LDA run on SrSbO3 (No. 146) (remark: doubtful: it includes the strain energy of another functional's geometry) finished: formation energy = -2.32 eV per atom
SevenNet-0+D3(BJ) (machine-learned potential) run on InGaAl4Se6 (No. 8) finished: formation energy = -0.61 eV per atom
GGA-PBEsol run on Ir2Co8NiPt (No. 5) finished: formation energy = 0.03 eV per atom
HSE run on CaYAgAl (F-43m) (remark: doubtful: it includes the strain energy of another functional's geometry) finished: formation energy = -0.32 eV per atom